We ran LDA on MgSnAs2 [P3m1] and found that its density of states within about 0.2 eV of the Fermi energy is 0.090 states/eV per atom. We ran PBE on InGaNSb [#160] (-1% biaxial strain in the (0001) plane) and found that its average volume per atom is 22.1 Å^3/atom.